First-principles data

formula  space group  functional  result
YPd6Al  P4/mmm, #123  r2SCAN  ρλ product along the least favorable axis 17.2 ×10⁻¹⁶ Ω m²
Hf2ZrP  Cmcm, #63  r2SCAN  ρλ product along the least favorable axis 32.9 ×10⁻¹⁶ Ω m²
PrPdCd  P-62m, #189  r2SCAN  ρλ product along the least favorable axis 24.5 ×10⁻¹⁶ Ω m²
Ca2LaPd2  P21/m, #11  r2SCAN  ρλ product along the least favorable axis 41.4 ×10⁻¹⁶ Ω m²
Ba3Ag4In4  Immm, #71  r2SCAN  ρλ product along the least favorable axis 31.6 ×10⁻¹⁶ Ω m²
TaNbPtAu  P4mm, #99  r2SCAN  ρλ product along the least favorable axis 24.2 ×10⁻¹⁶ Ω m²
Y2ZnBi4  P-4m2  r2SCAN+rVV10  ρλ product along the least favorable axis 50.7 ×10⁻¹⁶ Ω m²
WMnAl2  P4mm, #99  r2SCAN  ρλ product along the least favorable axis 69.1 ×10⁻¹⁶ Ω m²
Ti3NbGe2C2  P3m1, #156  r2SCAN  ρλ product along the least favorable axis 21.6 ×10⁻¹⁶ Ω m²
Sc5GaSi2  I4/mcm, #140  r2SCAN  ρλ product along the least favorable axis 46.3 ×10⁻¹⁶ Ω m²; spin polarisation of the current 8 %
Ba3Ni(CN)3  P63/m, #176  r2SCAN  ρλ product along the least favorable axis 181 ×10⁻¹⁶ Ω m²
La4GeTe3  Cmmm  r2SCAN+rVV10  ρλ product along the least favorable axis 29.2 ×10⁻¹⁶ Ω m²
HoNiGa4  Cmcm  r2SCAN  ρλ product along the least favorable axis 25.5 ×10⁻¹⁶ Ω m²
Y4Cu2ZnAl  R-3m, #166  r2SCAN  ρλ product along the least favorable axis 18.9 ×10⁻¹⁶ Ω m²
TiNi3Al2  P4/mmm, #123  r2SCAN  ρλ product along the least favorable axis 14.9 ×10⁻¹⁶ Ω m²
Cu4InP10  R3m, #160  r2SCAN  ρλ product along the least favorable axis 40.2 ×10⁻¹⁶ Ω m²